| compound | case | functional | Zr–Cl distance of the newly created bond at the product geometry [Å] | O–H distance of the newly created bond at the product geometry [Å] |
|---|---|---|---|---|
| hydroxylated (101) face of α-cristobalite (SiO₂) bearing 4.9 Q³ silanols per nm² | etch step (*O)3ZrF + HCl(g) → (*O)2ZrClF···*OH (HCl adding across the Zr-O back bond; Zr in place of the reacting Si atom), periodic slab with a lateral area of 1.63 nm² | r2SCAN+rVV10 | 2.47 | 0.98 |